DFT results

| Compound | Space group | System | Theory | Result |
|---|---|---|---|---|
| AsHf₂Te | R3m, No. 160 | - | r2SCAN | modulus of rigidity 47 GPa; Young's modulus 123 GPa |
| Be2BO2N | R3m | - | PBE | formation energy -2.14 eV atom⁻¹ |
| K3Na2Lu7O13 | Pmn21 | compare: mixture | RPBE | volume V from the Hammer–Hansen–Nørskov functional (RPBE) 15.28 Å³/atom; RPBE formation energy -2.708 eV atom⁻¹ |
| CsF₅Tl₄ | Ama2, No. 40 | - | PBE | mean atomic volume 25.6 Å³/atom |
| ScMgGa | P63/mmc | - | r2SCAN | calculated density 4.01 g/cm^3; E_hull (compound itself excluded from the hull) -7 meV/atom; cohesion energy 3.34 eV atom⁻¹; density of states at the Fermi level 0.17 per eV per atom |
| BaN₄PTa | I4̄, No. 82 | - | r2SCAN | mean atomic volume 17.7 Å³/atom |
| Cs2CuInBr6 | Fm-3m | - | HSE06 | calculated band-gap energy 0.41 eV |
| Cs₄Pb₉ | I4mm, No. 107 | - | r2SCAN | calculated density 6.41 g/cm^3; E_hull (compound itself excluded from the hull) 17 meV/atom; cohesion energy 2.48 eV atom⁻¹ |
| CCaLa₃ | R3̄m, No. 166 | - | r2SCAN+rVV10 | net spin moment 0.09 μB/atom |
| AuF₅Ti | C2, No. 5 | - | r2SCAN | calculated density 5.28 g/cm^3; E_hull (compound itself excluded from the hull) 90 meV/atom; cohesion energy 4.51 eV atom⁻¹ |
| ZrSiH | Cmcm | - | PBE | compression modulus 131 GPa |
| AlF₇KLa | P2₁2₁2₁, No. 19 | - | r2SCANh | calculated minimum direct band gap 8.79 eV; calculated density 4.04 g/cm^3; E_hull (compound itself excluded from the hull) 21 meV/atom |